Calculated properties

With DFT-r2SCAN, we obtain for intermetallic Cr₃Rh₅ [Amm2] (remark: doubtful) a volume of 13.7 Å³/atom.